Computed values

interstitial O at the coincidence interface of Si-terminated CoSi2(111) with Si-terminated 3C-SiC(111) (one solute atom per 1.10 nm², matched at 9:13 surface cells, rotated by 13.9°, SiC strained by 1.5% and 1.5%) was studied in RPBE (remark: not checked against measurements; an idealized interface, with no sites tried inside the SiC), where its segregation energy at the most stable site, relative to an interstitial site in bulk CoSi2 (negative = favourable) equals -1.96 eV.